Formula & Symmetry & Theory & Remark & Energy of mixing from InP3O9 and AlP3O9 in the Cc structure [meV/atom] \\
\hline
ordered Al$_{0.5}$In$_{0.5}$P$_{3}$O$_{9}$ & P1 & PBE+D3 & doubtful: it includes the strain energy of another functional's geometry & 0.401 \\